{"formula": "copper–zirconium alloy (Zr content: 0.075%, grain size: 200 nm, boundary type: Σ5(310))", "xc": "DFT (PBE)", "activation energy of the metal in the covered boundary [eV]": 1.36, "segregation energy [eV]": -1.80}
{"formula": "cubic antiperovskite Ba3SbN", "sg": "Pm-3m", "case": "(211) surface", "xc": "DFT (PBE)", "surface energy [J/m2]": 0.4}
{"formula": "Al6 La1 Nd1 Th1", "sg": "P-3m1", "xc": "DFT (r2SCAN)", "volume [Å³/atom]": 22}
{"formula": "Cs1 Pt2 Zn1", "sg": "Cmmm", "case": "(001) slab", "xc": "DFT (PBE)", "surface energy [J/m2]": 0.3}
{"formula": "La₂Hf₂O₇ pyrochlore", "xc": "DFT (r2SCAN)", "density [g/cm³]": 7.93, "energy above competing phases [meV/atom]": -70, "cohesive energy [eV/atom]": 7.53, "experiment": "density = 7.84 g/cm³ (pyrochlore)"}
{"formula": "Cl3 I1 Th1 Zr3", "sg": "Pm", "xc": "optB86b-vdW", "net magnetic moment [μB/atom]": 0.0}
{"formula": "Ni1 Pt2 Ti1", "sg": "Cmcm", "case": "neutral vacant Ti site (Va_Ti), Ti-rich", "xc": "DFT (r2SCAN)", "formation energy [eV]": 4.3}
{"formula": "Ba1 F6 Zr1", "sg": "R-3", "xc": "DFT (r2SCAN)", "formation energy [eV/atom]": -4.1}
{"formula": "Li5 O6 Tc1", "sg": "C2/m", "xc": "r2SCAN+rVV10", "density [g/cm³]": 3.80, "energy above competing phases [meV/atom]": -86, "cohesive energy [eV/atom]": 4.67}
{"formula": "Ca1 Hf2 Pd2", "sg": "I4/mmm", "xc": "DFT (r2SCAN)", "density [g/cm³]": 9.91, "energy above competing phases [meV/atom]": -13, "cohesive energy [eV/atom]": 5.21, "states at Fermi level [per eV per atom]": 0.56}
{"formula": "Tb₂CH₂", "sg": "P-3m1", "xc": "DFT (r2SCAN)", "volume [Å³/atom]": 14}
{"formula": "Y3Ni4I", "sg": "P-6m2", "xc": "r2SCAN+rVV10, with faces that a learned potential relaxed and DFT didn't", "formation energy of a 5 nm particle, from slabs that a learned potential relaxed and DFT didn't [eV per atom]": -0.401}
{"formula": "C1 La3 Pb1", "sg": "Pm-3m", "xc": "r2SCAN+rVV10", "density [g/cm³]": 7.44, "cohesive energy [eV/atom]": 5.28, "states at Fermi level [per eV per atom]": 0.49}
{"formula": "Si: silicon with 1 H added and 2 Si removed, in charge state −1, structure 82d5be", "xc": "Our DFT code (PBEsol)", "energy from the start [eV]": -1.20}
{"formula": "HO–Si(O)–S–Si–NH2 dimers at −1% strain", "xc": "VASP (PBE, initial state)", "N 1s shift [eV]": -0.65, "Si 2p shift of the left atom [eV]": 0.89}
{"formula": "RuH", "sg": "Fm-3m", "case": "(100) surface", "xc": "r2SCAN+rVV10", "work function [eV]": 5.2}
{"formula": "CuGaSe2, doped with 10^18.5 cm⁻³ Li, grown at 370 °C with anion share 1 and copper share 0.76 and 10^−2 bar of hydrogen, annealed at 350 °C", "xc": "HSE (33% exact exchange)", "acceptor level [eV]": 0.0408}
{"formula": "Ca1 Cu2 Si2 Th1", "sg": "P-3m1", "xc": "DFT (r2SCAN)", "density [g/cm³]": 6.31, "energy above competing phases [meV/atom]": -26, "cohesive energy [eV/atom]": 4.79, "states at Fermi level [per eV per atom]": 0.23}
{"formula": "orthorhombic Ni₂Ge", "case": "(101) slab, ISPIN = 1", "xc": "DFT (r2SCAN)", "work function [eV]": 4.8}
{"formula": "Be1 Mo1 O4", "sg": "P3₁21", "xc": "DD-r2SCANH with spin-orbit coupling", "theoretical band gap [eV]": 7.4}
{"formula": "Ac2 K1 Te3", "sg": "P-3m1", "case": "(0001) slab, alternative termination", "xc": "DFT (r2SCAN)", "surface energy [J/m2]": 0.5}
{"formula": "TbNi4Sn", "sg": "F-43m", "xc": "DFT (r2SCAN)", "density [g/cm³]": 9.94, "energy above competing phases [meV/atom]": 37, "states at Fermi level [per eV per atom]": 0.80}
{"formula": "orthorhombic CsPbCl3", "sg": "Pnma", "xc": "hybrid DFT (HSE06)", "theoretical least direct gap [eV]": 3.13}
{"formula": "L12 Pt₃Sn", "xc": "DFT (r2SCAN)", "density [g/cm³]": 17.92, "energy above competing phases [meV/atom]": -48, "cohesive energy [eV/atom]": 5.47, "states at Fermi level [per eV per atom]": 0.30}